Computed values

Ir3Ge7 (#229), +0.5% uniaxial strain along [001] | r2SCAN | ρ_calc: 10.89 g/cc | nearest-neighbor distance averaged over all atoms: 2.541 angstrom | minimum first-shell distance around Ge: 2.497 angstrom | longest Ge–neighbour distance in the first coordination sphere: 2.596 angstrom | mean ε_trans: -0.127 %
AuAl4 (#68) | RPBE | calculated Eg: 0.00 eV
TiTaSi2 (P-6m2), +2.25% shear strain between [11-20] and [0001] | r2SCAN | nearest-neighbor distance averaged over all atoms: 2.635 angstrom | minimum first-shell distance around Ta: 2.672 angstrom | longest Ta–neighbour distance in the first coordination sphere: 2.929 angstrom
SnCd5O6 (P31m) | PBEsol | ρ_calc: 6.602 g/cc | nearest-neighbor distance averaged over all atoms: 2.138 angstrom | a: 6.253 angstrom | c-axis lattice parameter: 5.771 angstrom | avg. NN distance at the Sn site (4 neighbors): 2.067 angstrom
HfZrNb2O8 (Amm2), -2% biaxial strain in the (001) plane | r2SCAN | a: 3.494 angstrom | unit-cell edge length b: 6.985 angstrom | c-axis lattice parameter: 10.35 angstrom | ρ_calc: 7.673 g/cc | nearest-neighbor distance averaged over all atoms: 2.026 angstrom | minimum first-shell distance around Hf: 2.025 angstrom
aluminium diboride (#191), +2.25% biaxial strain in the (10-10) plane | WC | calculated Eg: 0.00 eV
TiMoPt3Co3 (#115), on the lattice of TiMoRu3Co3 | PBE | DOS near EF (about ±0.2 eV): 0.767 states/eV per atom | spin polarization near EF: -8.82 % | highest spin magnetic moment among all atomic sites: 0.623 μB
Ag2Li2Ta3NbO12 (#146) | PBEsol | ρ_calc: 7.694 g/cc | nearest-neighbor distance averaged over all atoms: 1.988 angstrom | a: 5.340 angstrom | c-axis lattice parameter: 27.73 angstrom | avg. NN distance at the Ag site (6 neighbors): 2.513 angstrom
Sr2HfSnO6 (I4/m) | RPBE (remark: doubtful: it includes the strain energy of another functional's geometry) | formation energy from the elements: -2.56 eV per atom
Ta5NbRu6 (C2/m) | rSCAN | DOS near EF (about ±0.4 eV): 0.775 states/eV per atom
NaY2FeO6 (#148) | PBEsol+U (remark: doubtful) | conduction-band effective mass: 2.98 m0
BaSrTa2O6 (#123) | MACE-MPA-0 (machine-learned potential) | mean atomic volume: 13.7 A^3/atom